Task: estimate the HSE06@PBE result for ordered Hf0.5Zr0.5O2 [Pc, no. 7] (+2% biaxial strain parallel to (010)).
Answer: calculated band gap 5.81 eV